First-principles data

We ran rev-vdW-DF2 on the H₂O* → OH* + H* step on the (211) facet of Rh precovered with 1.7 hfac per nm² (1.78 nm² cell, hfac: hexafluoroacetylacetonate) (remark: the layer has a lower arrangement that the search missed; counts from the reactant's rearranged layer; the search may have missed a lower arrangement of the layer) and found that its TS O···H distance (bond cleavage) is 1.57 Å, its absolute value of the transition-state imaginary frequency, frozen slab is 697 cm^-1, its net atomic Bader charges summed over the adsorbate in the transition state is -0.20 e and its ΔE_ZPE‡ for the forward reaction is -0.21 eV.
We ran rev-vdW-DF2 on CH₃OH(ads) → CH₃O(ads) + H(ads) on Mo(110) at a CO precoverage of 7.1 nm⁻² (1.12 nm² cell) (remark: the barrier may be too high, as the path starts above the reactants' lowest state) and found that its TS O···H distance (bond cleavage) is 1.20 Å, its absolute value of the transition-state imaginary frequency, frozen slab is 1162 cm^-1, its net atomic Bader charges summed over the adsorbate in the transition state is -0.27 e and its ΔE_ZPE‡ for the forward reaction is -0.19 eV.
We ran rev-vdW-DF2 on HCOOH* → HCOO* + H* on Ru(101̄5) with 1.2 2,4-dimethylpentadienyl ligands per nm² preadsorbed (1.69 nm² cell, dmpd: 2,4-dimethylpentadienyl) and found that its TS O···H distance (bond cleavage) is 1.33 Å, its absolute value of the transition-state imaginary frequency, frozen slab is 1077 cm^-1, its net atomic Bader charges summed over the adsorbate in the transition state is -0.40 e and its ΔE_ZPE‡ for the forward reaction is -0.19 eV.
We ran rev-vdW-DF2 on the reaction H2O* + O* → 2 OH* on Ir(211) precovered with 9.1 O per nm² (1.09 nm² cell) (remark: the layer has a lower arrangement that the search missed; the layer rearranges into a higher form than its reference, and a lower one may exist; the search may have missed a lower arrangement of the layer) and found that its TS O···H distance (bond cleavage) is 1.23 Å, its transition-state H–O distance for the bond being formed is 1.23 Å, its absolute value of the transition-state imaginary frequency, frozen slab is 917 cm^-1, its net atomic Bader charges summed over the adsorbate in the transition state is -0.71 e and its ΔE_ZPE‡ for the forward reaction is -0.12 eV.